- monoclinic ZrO2 (P21/c), Ga on Zr's site next to Nb on Zr's site, charge -1, spin 1/2, about C1 symmetry, nucleus: Zr with 7 O at 2.06 to 2.27 Å, 3.43 Å from the atom with the most spin: PBEsol on HSE06 geometries (remark: hardly checked against measurements for such a metal; the isotropic part is numerically unsure by about 3 MHz; the isotropic part lacks core polarization) ⁹¹Zr Fermi contact term A_iso -12.5 MHz